Computed values

[r²SCAN+rVV10] Ti₂Rh (space group I4/mmm): DOS within ~0.4 eV of E_F = 0.553 states/eV per atom
[r2SCAN] Hf₃TiS₂Se₆ (space group C2/m), freestanding sheet, 2 layers thick: conduction band minimum below the vacuum level = 5.39 eV
[HSE06] BaCF (space group C2/m), N substituting for C, 1 in 8: calculated width of the largest electronic gap close to E_F = 3.845 eV, calculated energy gap between occupied and unoccupied states = 0.000 eV
[PBEsol] IrO₃ (space group R3̄c), neutral oxygen vacancy defect (VO), periodic cell with 32 atoms: DOS within ~0.4 eV of E_F = 0.588 states/eV per atom
[HSE06] Pt₆AuGa (space group P4/mmm), silver replacing gold (AgAu), site fraction 1/4 (remark: doubtful: it includes the strain energy of another functional's geometry): energy of substitution = -0.13 eV
[BEEF-vdW] Nb2Ru3In (space group P4/mmm): DOS within ~0.4 eV of E_F = 0.918 states/eV per atom
[HSE06] Pd₃NiZn₂ (space group Cmmm): magnetic moment per atom = 0.18 Bohr magnetons per atom
[HISS] Hf₄ZrS₄Se₆ (space group Cm), freestanding sheet, 2 layers thick: calculated direct band gap = 1.785 eV
[PBEsol] Pt₂Pd₂Sn (space group C2/m): volume = 15.7 Å³ per atom
[r2SCAN] PtIn₄ (101) surface (space group P4/nbm), film 8.5 angstroms in thickness: DOS within ~0.2 eV of E_F = 0.475 states/eV per atom
[r2SCAN] Nb4AlB (space group P4/mcc), neutral N interstitial, 24-atom cell: DOS within ~0.4 eV of E_F = 0.483 states/eV per atom
[HSE06@PBE] 4H-PbI₂, freestanding sheet, 4 layers thick: E_vac − E_VBM = 6.63 eV
[WC] Sn₆SiO₈ (space group F4̄3m), bismuth replacing tin (BiSn), dopant: Bi, 16.7% (remark: doubtful): total spin moment per cell = 0.250 μB, highest spin magnetic moment among all atomic sites = 0.021 μB
[PBEsol] HfTi3P2 (space group I4mm), neutral P vacancy (next to 1 Hf and 8 Ti), 30-atom cell, from the pure elements: E_f = 4.88 eV
[r2SCAN] Sr2AlGeAs (space group P21/m): formation enthalpy = -0.85 eV atom⁻¹
[PBEsol] BaY₂Ag₃, thin film exposing the (110) face, thickness t ≈ 8 Å (ordered-cell indices), Eu substitution at the outermost Ba sites: magnetic moment per atom = 0.83 Bohr magnetons per atom
[HSE06] Ti₂CoIrAs₂ (space group P4̄m2): calculated bandgap = 1.45 eV
[HSE06] Ag₇Cu (100) surface (space group Cmmm), film 7.8 angstroms in thickness: DOS within ~0.2 eV of E_F = 0.220 states/eV per atom
[r2SCAN] Y₂PtAl (space group P4/mmm): lattice parameter along the a axis = 3.578 angstrom, c lattice constant = 6.963 angstrom
[PBEsol] Cs₂IrClBr₅ (space group I4mm): DOS within ~0.4 eV of E_F = 0.658 states/eV per atom, spin polarization around the Fermi energy = -32.26 %, highest spin magnetic moment among all atomic sites = 0.491 μB
[r²SCAN+D3(BJ)] NbSeSI2 (space group P-1), sheet, 1 layer: conduction band minimum below the vacuum level = 3.81 eV
[B1WC] BaSrLaFeO₆ (space group F4̄3m) (remark: not the ground state): highest spin magnetic moment among all atomic sites = 2.691 μB
[PBEsol+DMFT] RuRhCo (space group I4mm): maximum dynamically screened moment of a d shell in the paramagnetic state = 0.594 μB, largest instantaneous d-shell magnetic moment = 1.618 μB
[HSE06] Bi5Se8 (space group F-43m), (001) surface, 6.0 Å film: work function Φ = 5.25 eV
[RS-DDH] Mg₄W₃TeO₁₆ (space group C2): calculated bandgap = 5.36 eV
[PBEsol] Cs₂Cu₃SnF₁₂ (space group R3̄m), neutral cesium vacancy defect (VCs), 36-atom supercell, referenced to the pure elements (remark: not the ground state; doubtful: the cell isn't fully relaxed): E_f = 4.78 eV
[TASK] CaLa₂In (space group P4/mmm), neutral calcium vacancy defect (VCa), periodic cell with 32 atoms: DOS within ~0.4 eV of E_F = 0.771 states/eV per atom
[r²SCAN+D3(BJ)] Li₂HfCl₆ (space group R3̄) (remark: doubtful): CBM effective mass = 2.95 m0
[PBEsol] Ti₂TaMo₂ (0001) surface (space group R3̄m), film 4.6 angstroms in thickness: surface energy σ = 2.38 J/m²
[r2SCAN] CrIr (space group Pmma), (100) surface, 12.5 Å film: surface energy σ = 2.62 J/m²
[r2SCAN] Hg₂ZnTe₃ (100) surface (space group I4̄m2), film 6.7 angstroms in thickness: E_vac − E_VBM = 5.13 eV
[PBEsol] Sn₂Ge₃SSe₄ (space group Cm) (remark: doubtful: the cells may differ in a second way, such as a distortion that only some of them made, so their differences needn't come from the stated change): lattice parameter along the a axis = 7.007 angstrom, lattice constant b = 3.997 angstrom, c lattice constant = 16.63 angstrom, mean nearest-neighbour distance = 2.689 angstrom